[DSH] AlInN₂ [R3̄m], biaxially strained by +3.6% in the (0001) plane: calculated Eg^dir = 2.701 eV; vs expt.: Al0.5In0.5N (alloy, wurtzite, P63mc): optical gap 2.56 eV (film, sputtered on sapphire, degenerate n-type 10^20-10^21 cm-3, Burstein-Moss shifted)
[DFT (r2SCAN)] SrMgAu2Ga2 [P-3m1]: lowest Γ-point phonon frequency excluding acoustic modes (imaginary reported as negative) = 56.71 cm-1
[vdW-DF3-opt2] NOP [Cc], biaxially strained by +2% in the (001) plane: average volume per atom = 13 Å³/atom
[WC] Ga₃N₆Sc₂Y [P3̄m1]: directionally averaged hole effective mass (harmonic mean) = 0.493 m₀
[HSE06+BSE] Ba₃In₂O₉W [P3̄m1]: EB of the lowest-lying direct exciton = 0.510 eV, index of refraction n at a wavelength of 589 nm accounting for electron-hole attraction = 2.167
[hybrid DFT (HSE06)] CoMo₃ [Immm]: lowest Γ-point phonon frequency excluding acoustic modes (imaginary reported as negative) = 156.4 cm-1
[DFT (r2SCAN)] Al₂C₄Ta₃Ti₃ [P3̄m1]: electron-phonon resistivity at 300 K = 45 μΩ-cm
[DFT-PBEsol] Cu₂MoRu₃ [P4/mmm]: density of states within about 0.2 eV of the Fermi energy = 1.350 states/eV per atom, modulus of rigidity (Hill average) = 88.21 GPa, E_Hill = 236.9 GPa, c11 = 367.2 GPa, c12 = 190.5 GPa, c13 = 227.5 GPa